First-principles data

According to r2SCAN meta-GGA, the asymmetric 46.4° grain boundary (12 -11 5)/(16 -3 -5) (Σ29) in L12 Al3Sc has an excess volume per unit interface area of 0.43 angstrom, a closest Al-Al approach of 2.52 angstrom, a minimum Al-Sc internuclear distance of 2.65 angstrom and a closest Sc-Sc approach of 2.97 angstrom.